Calculated properties

r2SCAN+D3(BJ) predicts that a 2D sheet of orthorhombic AsO2 in Pnma (layer number N = 1) has an electron affinity (EA) of 4.8 eV.

HISS+SOC predicts that the orthorhombic CdHg2SeTe2 (100) surface in Imm2 (9.0 Å slab) has an electron affinity (EA) of 4.2 eV.

DFT-HSE06 predicts that the α-Fe2O3 (11-20) surface in R-3c (4.7 Å slab) has an electron affinity (EA) of 5.5 eV. Measurements on Fe2O3 (α, R-3c) find an electron affinity of 4.5 eV.

DFT-r2SCAN predicts that the tetragonal Sr2GaNbO6 (100) surface in I4/m (8.3 Å slab) has an electron affinity (EA) of 2.8 eV.

DFT-PBEsol predicts that the monoclinic ordered Sn0.25Ge0.75Se0.75Te0.25 (010) surface in Cm (4.1 Å slab) has an electron affinity (EA) of 4.0 eV.

sX-LDA predicts that the (010) surface of CsHgFCl2 in P21/m (6.7 Å film) (remark: doubtful: the cells may differ in a second way, such as a distortion that only some of them made, so their differences needn't come from the stated change) has an electron affinity (EA) of 3.2 eV.

HSE12 gives the tetragonal GaP (001) surface in P4_2/mnm (3.8 Å slab) an electron affinity (EA) of 3.3 eV. In the lab, GaP (F-43m) shows an electron affinity of 4 eV (300 K).

DFT-HSE06 gives the tetragonal La2PtN2 (001) surface in I4/mmm (12.6 Å slab) an electron affinity (EA) of 2.5 eV.